First-principles data

r²SCAN predicts that InNi5Te (P4/mmm, no. 123) has a number of electrons in occupied 5s states per Te atom of 1.7, an EF-referenced center of mass of the occupied Te 5s partial DOS of -13.36 eV, a number of electrons in occupied 5p states per Te atom of 4.3 and an EF-referenced center of mass of the occupied Te 5p partial DOS of -5.45 eV.
r²SCAN predicts that Ga4HfSc (Immm, no. 71) has a number of electrons in occupied 3d states per Sc atom of 2.0, an EF-referenced center of mass of the occupied Sc 3d partial DOS of -2.25 eV, a number of electrons in occupied 5d states per Hf atom of 3.2, an EF-referenced center of mass of the occupied Hf 5d partial DOS of -2.73 eV, a number of electrons in occupied 4s states per Ga atom of 0.9 and an EF-referenced center of mass of the occupied Ga 4s partial DOS of -7.98 eV.